Simulation summary

* Ba2CaPt4In3 in P-4m2: r2SCAN imaginary part of the dielectric constant due to interband transitions at 3 eV 9.3, imaginary part of the dielectric constant due to interband transitions at 5 eV 5.3